Computed values

When an O vacancy with added OH near the interface of nitrided SiO2 on the polar faces of 4H-SiC (0.9 Å into the amorphous SiO₂ from interface 1, the Si face, (0001), of 4H-SiC against nitrided SiO₂) is calculated with TASK (remark: one site in one model; shallow levels aren't counted; a lower structure may be missing), the equilibrium defect charge at EF − EV = 0, referenced to the 4H-SiC valence band is 1 e and the stable charge state at the CBM of 4H-SiC is -1 e.